Computed values

1. non-crystalline In-Zn oxide of metal composition In:Zn = 5:1, O atom (bonded to 3 In and 1 Zn; 2.61 Å from the defect) at an O vacancy with one H 4.1 Å away (charge +1; as H on metal; the missing O was bonded to 4 In; the metals nearest to the vacant site are In at 2.2 Å, In at 2.3 Å, In at 2.5 Å, In at 2.7 Å and Zn at 2.9 Å): HSE06 on r2SCAN geometries (remark: such values missed their lab check; a learned potential made the glass) ¹⁷O quadrupolar coupling constant C_Q -1.57 MHz
2. diamond cubic elemental silicon (Fd-3m, #227), Si–Au complex (Si_i–Au_Si), N↑ − N↓ equivalent to 1 μB at q = 0 and 0 μB at q = -1, higher-lying local minimum at q = 0: DD-r2SCAN (remark: it has rearranged away from the named sites; one charge is never the lowest (negative U); such values missed their lab check) relaxation energy in charge state 0, from the equilibrium geometry of charge state -1 0.32 eV, relaxation energy in charge state -1, from the equilibrium geometry of charge state 0 0.41 eV
3. HfSiO4 (hafnium(IV) silicate) (I41/amd, #141), Mn on the Hf site (Mn_Hf), net magnetization 3 μB (q = 0), 4 μB (q = -1): HISS (remark: such values missed their lab check) photon energy of vertical emission on electron capture at charge 0, if radiative 5.23 eV, vertical electron photoionization energy of the defect in charge state -1 8.04 eV, vertical luminescence energy for valence-band hole capture, initial defect charge -1 0.17 eV, vertical optical ionization energy, hole to the valence band, initial charge state 0 2.97 eV
4. non-crystalline In-Zn oxide of metal composition In:Zn = 1:5, O atom (bonded to 1 In and 3 Zn; 3.88 Å from the defect) (the higher in coupling of 2 such) at interstitial H (charge +1; as a hydroxyl; nearest metals Zn at 2.3 Å, Zn at 2.4 Å, Zn at 2.8 Å, Zn at 2.8 Å and Zn at 2.8 Å): HSE06 on r2SCAN geometries (remark: such values missed their lab check; a learned potential made the glass; the sign means little, as η is near 1) ¹⁷O quadrupolar coupling constant C_Q 1.25 MHz
5. gas-phase reaction of the precursor Rh(hfac)(CO) with the co-reactant CH3CH2I, giving Rh(C2H5)(hfac)I(CO) by oxidative addition, hfac: hexafluoroacetylacetonate: PBE0-D3(BJ)//ωB97X-D3(BJ) (remark: the same calculation in ωB97M-V missed its lab check on transition metals' reaction enthalpies) enthalpy change of the reaction at 298 K -165.8 kJ/mol
6. SiH3N(CH3)2* → SiH2N(CH3)2* + H* on Co/Si-terminated CoSi(100) with 1.9 Cp/nm² preadsorbed, surface cell area 1.56 nm²: r2SCAN+rVV10//rev-vdW-DF2 (remark: the same calculation in rev-vdW-DF2 missed its lab check on clean surfaces' barriers; the slab's lower magnetic state isn't used; the clean surface's cell may differ in width) change in transition-state energy from the clean surface, with both energies relative to the gas 0.15 eV
7. non-crystalline In-Ga oxide of metal composition In:Ga = 1:1, In atom (bonded to 6 O; 3.76 Å from the defect) at interstitial H (charge +1; as a hydroxyl; nearest metals Ga at 2.5 Å, In at 2.7 Å, In at 2.7 Å, Ga at 2.8 Å and In at 3.1 Å): DFT (r2SCAN) (remark: such values missed their lab check, which had only other elements; a learned potential made the glass) ¹¹⁵In C_Q 290 MHz, EFG tensor asymmetry 0.11
8. bare TiN(100), N atom (in C4H13N2Si; bonded to 2 C and Si) of the adsorbed product of the step SiH(NMe2)3 → SiH(NMe2)2* + NMe2*, coverage 0.86 per nm²: r2SCAN ΔSCF on r2SCAN+rVV10 geometries (remark: not checked against measurements; the program warned about the relaxation's electronic state; the product may have lower forms; the hole is probably overscreened in this small cell) EB(N 1s) + Φ(adsorbate-free surface) − EB(N 1s, N bonded to 2 C and Si in gas-phase SiH(NMe2)3) -1.99 eV, final-state (screening) part of the N 1s shift (relative to N bonded to 2 C and Si in gaseous SiH(NMe2)3, after adding the adsorbate-free surface's work function) -1.65 eV
9. 4H-carborundum, vanadium on the Si site complexed with P on the Si site, 4H polytype, charge 0, spin 1, on the quasi-cubic site of Si and the quasi-cubic site of Si, about C1 symmetry, nucleus: V with 4 C at 2.01 to 2.06 Å, part of the defect and with the most spin: r2SCAN on HSE06 geometries (remark: transition-metal guests' couplings missed their lab check; the orbital term is left out, and may be large) isotropic part of the ⁵¹V A tensor -18.5 MHz, A_dip(⁵¹V) (A∥ = A_iso + 2A_dip) 7.21 MHz
10. amorphous Ga2O3, O atom (bonded to 3 Ga; 3.56 Å from the defect) at an O vacancy holding two H (charge +2; as one H on metal and a hydroxyl; the missing O was bonded to 3 Ga; nearest metals Ga at 1.7 Å, Ga at 2.1 Å, Ga at 2.9 Å, Ga at 3.3 Å and Ga at 3.4 Å): LAK on r2SCAN geometries (remark: such values missed their lab check; a learned potential made the glass) ¹⁷O quadrupolar coupling constant C_Q -5.08 MHz
11. α-aluminum(III) oxide (R-3c, #167), Mn on the Al site (Mn_Al), charge +1, spin 3/2, about C3 symmetry, nucleus: Al with 6 O at 1.83 to 2.02 Å, 2.66 Å from the atom with the most spin: hybrid DFT (HSE06) (remark: the isotropic part lacks core polarization) smallest-magnitude principal value of the ²⁷Al hyperfine tensor 0.85 MHz, intermediate-magnitude principal value of the ²⁷Al hyperfine tensor 0.85 MHz, ²⁷Al principal hyperfine constant Aii (largest in magnitude) 4.07 MHz
12. amorphous In-Ga-Zn oxide (In:Ga:Zn = 10:1:1), In atom (bonded to 6 O; 3.49 Å from the defect) at an O vacancy holding two H (charge +2; as one H on metal and a hydroxyl; the missing O was bonded to 2 In and 1 Ga; nearest metals Ga at 1.8 Å, In at 2.0 Å, In at 2.3 Å, In at 3.2 Å and In at 3.5 Å): LAK on r2SCAN geometries (remark: such values missed their lab check, which had only other elements; a learned potential made the glass; the sign means little, as η is near 1) ¹¹⁵In C_Q -191 MHz
13. amorphous In-Ga-Zn-O (In:Ga:Zn = 1:1:2), O atom (bonded to 1 In, 1 Ga and 1 Zn; 3.89 Å from the defect) at an O vacancy (charge +2; the missing O was bonded to 1 In, 1 Ga and 1 Zn; nearest metals In at 2.2 Å, Ga at 2.3 Å, Zn at 2.4 Å, Zn at 3.2 Å and Zn at 3.3 Å): HSE06 on r2SCAN geometries (remark: such values missed their lab check; a learned potential made the glass) ¹⁷O quadrupolar coupling constant C_Q 5.45 MHz
14. gas-phase reaction CH2CCHCHCHCCH → CH2CCHCCCCH + H2: ωB97M(2)//PBE0-D3(BJ) (remark: not checked against measurements) reaction enthalpy ΔrH at T = 298 K 179.0 kJ/mol
15. elementary step MoOCl3* → MoCl3* + O* on C2H5-covered Mo(110) with 3.6 preadsorbed C2H5 per nm², surface cell area 1.12 nm²: harmonic transition-state theory on RPBE//rev-vdW-DF2 (remark: it may split as it lands; the layer rearranges into a higher form than its reference, and a lower one may exist; only an estimate, as no saddle converged; may be too fast, as any rise to the separated fragments isn't counted) log10 of the rate constant of the forward reaction in s⁻¹ at 200 °C 8.0, log10 of the rate constant of the forward reaction in s⁻¹ at 300 °C 8.8, log10 of the rate constant of the forward reaction in s⁻¹ at 400 °C 9.3
16. fluorinated m-HfO2(-111) at a coverage of 18.3 F atoms nm⁻², surface Hf atom (bonded to 3 O and 4 F, and to F of the adsorbate; 2.1 Å below the adsorbate-free surface's top heavy atom) beside intact adsorbed XeF2, surface coverage 0.76 nm⁻²: HSE06 ΔSCF on r2SCAN+rVV10 geometries (remark: its lab check passed, but had no case like this; the surface is metastable, as it has a lower form; a bond of the surface opens; less sure for a transition metal in a compound) Hf 4f7/2 binding energy shift relative to the substrate peak 1.07 eV